DFT results

Mg/Zr co-substituted wurtzite AlN with cation-site fractions of 16.7% Mg and 16.7% Zr, (0001) film, -2% biaxial strain, one Al32Mg8Zr8N48 SQS
functional: LDA
remark: not checked against measurements
static dielectric constant in the c-plane, strain-clamped: 9.79
εzz (static, z ∥ c) at constant strain: 12.52

cyclo[C(CHC)CHCHCHCHCH](ads) + O(ads) → cyclo[C(CHC)CHCCHCHCH](ads) + OH(ads) on Ru(10-11)
functional: optB88-vdW//rev-vdW-DF2
remark: the same calculation in rev-vdW-DF2 missed its lab check; close to its periodic image, so may depend on the cell's size
E_act vs. separately adsorbed reactants: 1.90 eV

net ALD reaction MoF5(g) + 5/3 NH3(g) → Mo(s) + 5 HF(g) + 5/6 N2(g)
functional: rev-vdW-DF2
remark: this method missed its lab check, putting depositions too far uphill
ΔE_elec of reaction: 2.03 eV
reaction free energy at 200 °C with each gas at 1 bar: -0.03 eV
reaction free energy at 300 °C with each gas at 1 bar: -0.41 eV
reaction free energy at 400 °C with each gas at 1 bar: -0.81 eV

HfO2:Yb (12.5 cat%) in the monoclinic P21/c phase with compensating V_O on 3.12% of sites, zero external stress, random alloy modelled by one Hf28Yb4O62 SQS
functional: LDA
remark: not checked against measurements
shortest pseudocubic lattice parameter: 5.103 Å
intermediate axis length of the pseudocubic unit cell: 5.144 Å
longest edge of the pseudocubic cell: 5.253 Å